Calculated properties

1. marcasite-type RuTe2 (space group Pnnm): r2SCAN bulk modulus 115 GPa
2. orthorhombic TlCrO4 (space group Pnma): r2SCAN mean Bader basin volume (Tl) 21.8 Å³, mean Bader basin volume (Cr) 7.2 Å³, mean Bader basin volume (O) 15.8 Å³